Calculated properties

MgZrIrAl intermetallic (space group F-43m), point defect Ta_Zr, on 1 of 8 sublattice sites by MS1 (remark: doubtful: the moment doesn't fit the electron count, so bands are partly filled on this k-mesh) => M_tot per cell 0.752 Bohr magnetons, largest local spin magnetic moment μ_spin 0.046 Bohr magnetons
M-type GdTaO4 (space group C2/c), point defect Nb_Ta, on 1 of 4 sublattice sites by r2SCAN meta-GGA => M_tot per cell 28 Bohr magnetons, largest local spin magnetic moment μ_spin 6.751 Bohr magnetons